{"compound": "dissociation of adsorbed Si₃H₈ into adsorbed SiH₃SiHSiH₃ and H on CO-precovered Ni/Si-terminated NiSi(111) (8.6 CO/nm²)", "system": "cell cross-section 1.16 nm^2", "method": "rev-vdW-DF2", "remark": "the barrier may be too high, as the path starts above the reactants' lowest state; the surface itself rearranges; the layer rearranges into a higher form than its reference, and a lower one may exist", "breaking Si-H bond distance at the TS [Å]": 1.72, "ν_imag of the transition state (magnitude, slab frozen) [cm⁻¹]": 136, "q_Bader(ads) at the TS [e]": -0.05, "ZPE correction to the forward barrier [eV]": -0.04}
{"compound": "reaction SiH3Cl* → SiH2Cl* + H* on Si-terminated MnP-type RhSi(011) (axes b < a < c) precovered with 4.4 PF3 per nm²", "system": "cell cross-section 1.58 nm^2", "method": "rev-vdW-DF2", "breaking Si-H bond distance at the TS [Å]": 1.73, "ν_imag of the transition state (magnitude, slab frozen) [cm⁻¹]": 21, "q_Bader(ads) at the TS [e]": 0.10, "ZPE correction to the forward barrier [eV]": -0.02}